Calculated properties

[PET-MAD (a learned potential, unrelaxed)] Sn_Si at the a-Ti0.50Si0.50/Si contact (plane 3, site 1, 4 Si neighbours, sample 3): segregation energy from the bulk = 0.0604 eV
[r²SCAN (VASP, relaxed)] substitutional Ga on Si site 2 (2 Ti, 3 Ge and 1 Si neighbors) in the amorphous Ti0.33(Si,Ge)0.67 contact layer on Si0.5Ge0.5 (sample 3): segregation energy from the bulk = -0.729 eV, shift of the electron barrier = 0.0895 eV, volume added by the dopant = 3.04 Å³
[r²SCAN (our DFT code, on VASP's structure)] S for Si in plane 5 (site 4, with 4 Si as neighbours) at a contact of amorphous Ti0.50(Si,Ge)0.50 on Si0.5Ge0.5, wide sample 5: segregation energy from the bulk = -0.64 eV, shift of the electron barrier = -0.489 eV
[PET-MAD (a learned potential, unrelaxed)] As for Si in the film (site 10, with 4 Ti and 4 Si as neighbours) at a contact of amorphous Ti0.50Si0.50 on Si, sample 6: segregation energy from the bulk = 0.113 eV